| formula | symmetry | method | V/N [Å3/atom] |
|---|---|---|---|
| ZrPdAs2 | P4/nmm, No. 129 | r2SCAN | 17.6 |
| NaTl2Rh3O8 | R3m, No. 160 | r2SCAN | 13.2 |
| FeAuBr3Cl | P1 | r2SCAN+U+rVV10 | 29.7 |
| Ti5Rh4Ga | P4/mmm, No. 123 | r2SCAN | 14.9 |